Calculated properties

compound  space group  system  theory  remark  net spin moment [μB/atom]
AgSnMnTe3  -  film with its surfaces parallel to the (001) planes, film thickness ~9 Å, plane indexed on the ordered lattice, S replacing the outermost Te atoms  PBEsol  -  0.67
GdB2  P6/mmm  (11-20) surface, 6.5 Å film  HSE06  -  2.43
Pt2Ni5  I4/mmm, tetragonal  (101) surface plane, film 7.9 angstroms in thickness  LDA  -  0.56
Na2PuCl6  C2/m, monoclinic  -  PBEsol+SOC  -  0.41
CaCu3Si2Ge2O12  C2/m, monoclinic  -  B3LYP  -  0.15
BaSrCaRuO6  F-43m, cubic  -  r²SCAN+D3(BJ)  not the ground state  0.20
Cr3Pd2  I4/mmm, tetragonal  (110) surface plane, film 5.9 angstroms in thickness  PBEsol  doubtful  0.14
L10 CoNi  -  (110) surface plane, film 6.9 angstroms in thickness  PBEsol  -  1.23
TaCrP  P-62m  -  HSE06  -  0.00
MnCo3Ga2  Cmmm, orthorhombic  (010) surface plane, film 5.9 angstroms in thickness  r²SCAN  -  1.07
CrBO4  I-4, tetragonal  (100) surface plane, film 4.6 angstroms in thickness  PBEsol+U  -  0.17
TiNbFe4  P-3m1, trigonal  -  PBEsol  doubtful  0.20
FeCo5Pd2  P3m1, trigonal  (11-20) surface plane, film 6.4 angstroms in thickness  HSE06  doubtful: the cells may be in different spin or electronic states, so their differences needn't come from the stated change  1.72
MnPt4Co5  P4/m, tetragonal  -  N12  -  1.25
LaRuCo2  R3m, rhombohedral  (11-20) surface plane, film 6.2 angstroms in thickness  r²SCAN  -  1.07
BaV2CoO8  P-3  (10-10) surface, 8.9 Å film  PBEsol  -  0.08